DFT results

[MS-PBEl] Co4 Hf1 V1 (F-43m, no. 216), neutral vacancy on the cobalt sublattice (v_{Co}), relative to the pure elements, supercell of 24 atoms (remark: doubtful: it includes the strain energy of another functional's geometry): formation energy = 2.76 eV
[r²SCAN] Au10 Ca1 Cu2 (P-1, no. 2), neutral vacancy on the copper sublattice (VCu), relative to the pure elements, supercell of 26 atoms: formation energy = 0.74 eV
[GGA-PBEsol] In5 La1 Rh6(010) surface (Cmmm, no. 65), 20.4 Å slab: density of states within about 0.2 eV of the Fermi level = 0.488 states/eV per atom
[optB88-vdW] Mg2ZrIr3 (Cmmm) (remark: doubtful: it includes the strain energy of another functional's geometry): formation energy = -0.58 eV per atom
[HSE] As3 Co6 Mg1 Sb1 (P-6m2, no. 187), neutral vacancy on the cobalt sublattice (VCo) (4-fold site), supercell of 33 atoms: density of states within about 0.4 eV of the Fermi level = 0.213 states/eV per atom, spin polarisation near the Fermi level = 36.66 %, net spin moment of the cell = 19.02 μB, largest spin moment on one atom = 1.686 μB
[GGA-PBEsol] B4 Y1 Zr1 (P6/mmm, no. 191): bulk modulus = 208 GPa
[r²SCAN] Mg1 Nb2 Rh3 (P4/mmm, no. 123): formation energy = -0.49 eV per atom
[HSE] Pd1 Pt14 Ru1 (P4/mmm, no. 123), neutral vacancy on the platinum sublattice (VPt) (site 1 of 5), supercell of 32 atoms: density of states within about 0.4 eV of the Fermi level = 1.028 states/eV per atom
[r²SCAN] Co4 Ni1 Ru1 (Amm2, no. 38): net magnetic moment = 1.42 μB per atom
[MACE-MPA-0 (machine-learned potential)] Na2 Nb1 O4 Tl1(100) surface (I-42m, no. 121), 14.7 Å slab: surface energy = 0.49 J/m²
[HSE] BaIn2Te4 (I422), (100) surface, 12.7 Å film: mean distance to the nearest neighbour = 2.918 Å, distance between the film's outermost nuclei = 11.81 Å, shortest distance between two atoms = 2.797 Å
[GGA-PBEsol] SrV3O8 (C2/m): lowest optical phonon at the zone centre (negative if imaginary) = 38.40 cm⁻¹